Simulation summary

| Formula | Symmetry | Case | Method | Remark | ΔE_f [eV] |
|---|---|---|---|---|---|
| Sc₂Ge₂Te₅ | R3m | V_Ge⁰ (site 2 of 2), pure-element reservoirs, 36-atom supercell | DFT-LDA | doubtful: it includes the strain energy of another functional's geometry | 0.65 |
| K₃OBr | P4/mbm | V_Br⁰, pure-element reservoirs, 30-atom supercell | optPBE-vdW | doubtful: it includes the strain energy of another functional's geometry | 4.58 |
| Rh7In3 | P-1 | neutral In vacancy (next to 12 Rh), 30-atom cell, In-rich | PET-OMAD-S (machine-learned potential) | - | 3.20 |
| Nb₆Mo₅Co | C2/m | Co_Nb⁰ (next to 1 Co and 7 Mo), pure-element reservoirs, 24-atom supercell | GGA-PBEsol | - | 1.47 |
| HfTaS2Te2 | P3m1 | neutral Hf vacancy, 24-atom cell, from the pure elements | N12 | doubtful: it includes the strain energy of another functional's geometry | 4.16 |
| KIBr₂ | R3̄m | V_K⁰, pure-element reservoirs, 28-atom supercell | PET-OMat-S (machine-learned potential) | - | 3.74 |
| TaMo3Se7Te | Cm | neutral Se vacancy (site 3 of 7), 24-atom cell, from the pure elements | HSE | doubtful: it includes the strain energy of another functional's geometry | 2.99 |
| In₆N₅As | P3m1 | V_N⁰ (site 2 of 5), pure-element reservoirs, 36-atom supercell | PET-OMat-S (machine-learned potential) | - | 1.19 |
| HFeO₂ | P1 | V_O⁰ (site 4 of 4), pure-element reservoirs, 32-atom supercell | rVV10 | - | 3.72 |
| ScZrPSe | R3m | P_Se⁰, pure-element reservoirs, 52-atom supercell | HSE | doubtful: it includes the strain energy of another functional's geometry | 0.50 |
| HfZr₅C₅ | P1̄ | V_Zr⁰ (site 3 of 3), pure-element reservoirs, 33-atom supercell | GGA-PBEsol | - | 6.92 |
| Ru₂CoNiAl₄ | P4/mmm | V_Ru⁰ (site 2 of 2), pure-element reservoirs, 32-atom supercell | DFT-LDA | doubtful: it includes the strain energy of another functional's geometry | 1.54 |
| Ca2Au4InAl3 | P-4m2 | neutral Ca interstitial, 30-atom cell, from the pure elements | optB88-vdW | doubtful: it includes the strain energy of another functional's geometry | 1.71 |
| Ca₂Zn₃Ga₄Sn | P4̄m2 | Sn_Ca⁰, pure-element reservoirs, 30-atom supercell | HSE | doubtful: it includes the strain energy of another functional's geometry | 2.44 |
| NiAl₇ | Fm3̄m | V_Ni⁰, supercell of 64 atoms, under aluminum-rich conditions | r2SCAN+rVV10 | - | 0.60 |
| Ca₂Pd₃Si | R3̄m | V_Pd⁰, pure-element reservoirs, 24-atom supercell | PET-OMAD-S (machine-learned potential) | - | 1.99 |
| Ti₁₀ZnSb₅ | C2 | V_Ti⁰ (15-fold site), pure-element reservoirs, 32-atom supercell | DFT-LDA | doubtful: it includes the strain energy of another functional's geometry | 1.92 |
| Ru₃RhAl₄ | I4/mmm | Al_Ru⁰ (site 1 of 2), pure-element reservoirs, 40-atom supercell | HSE | doubtful: it includes the strain energy of another functional's geometry | -0.01 |
| V₃Ir₄Al₈ | Pm3̄m | v_Ir⁰ (14-fold site), pure-element reservoirs, 30-atom supercell | r²SCAN | doubtful: the run may have ended in a false, metastable or unconverged electronic or spin state | 5.05 |
| CuGa2Te4 | I-42m | neutral Cu vacancy, 35-atom cell, from the pure elements | PET-OMat-S (machine-learned potential) | - | 0.81 |
| Ta₂Ni₉Al | P4/mmm | Al_Ni⁰ (site 4 of 4), pure-element reservoirs, 48-atom supercell | MACE-MPA-0 (machine-learned potential) | - | 0.47 |
| Sc₃O | P6₃/mcm | V_O⁰, supercell of 24 atoms, under oxygen-rich conditions | r²SCAN | - | 6.49 |
| Zn7S5Te2 | Cm | neutral S interstitial, 28-atom cell, from the pure elements | r2SCAN+D4 | - | 1.79 |
| Ga3AlTeSe3 | P3m1 | neutral Se vacancy (site 1 of 6), 64-atom cell, from the pure elements | r2SCAN+D3(BJ) | doubtful: the cell, or its vacuum, may be too small for this result | 2.83 |
| Sc₃TiIr₄ | P4/mmm | V_Ir⁰ (next to 6 Ir, 4 Sc and 4 Ti), pure-element reservoirs, 32-atom supercell | r²SCAN | - | 2.13 |
| Mg₂Tl | P31m | V_Tl⁰ (site 2 of 2), supercell of 54 atoms, under magnesium-rich conditions | r²SCAN | doubtful | 0.93 |
| Y₈Si₅As | I4̄ | V_Si⁰ (site 2 of 2), pure-element reservoirs, 28-atom supercell | r²SCAN | - | 2.83 |
| LuH₂O₂Cl | P2₁/m | V_O⁰ (site 1 of 2), pure-element reservoirs, 24-atom supercell | MACE-MPA-0 (machine-learned potential) | - | 4.40 |
| Ba4BiI5 | Immm | neutral I vacancy (6-fold site), 30-atom cell, from the pure elements | GGA-PBEsol | - | 3.51 |
| Hf₃VC₂As₂ | P3m1 | v_As⁰ (next to 6 Hf), pure-element reservoirs, 32-atom supercell | r²SCAN | - | 2.46 |
| Zr₆CO | R32 | Cᵢ⁰, pure-element reservoirs, 32-atom supercell | GGA-PBEsol | - | -1.61 |
| CdZn3S3Te | R3m | neutral Zn interstitial, 32-atom cell, from the pure elements | HSE | - | 1.93 |